[PET-OMat-S (machine-learned potential)] HgPb2Sn [Cm, #8], at 3 GPa (remark: doubtful): V/N = 27.7 Å^3/atom
[AM05] Hf5As5O2 [C2/m, #12]: V/N = 16.8 Å^3/atom